Simulation summary

Crystal	Case	Method	Remark	0 K thermochemical threshold energy [eV]
the gas-phase ion-pair formation e⁻ + MoO2(Me-amd) → MoO2⁻ + Me-amd⁺ (rearranged) + e⁻	Me-amd: N,N'-dimethylacetamidinato	B2GP-PLYP-D3(BJ)//ωB97X-D3(BJ)	not checked against measurements	11.51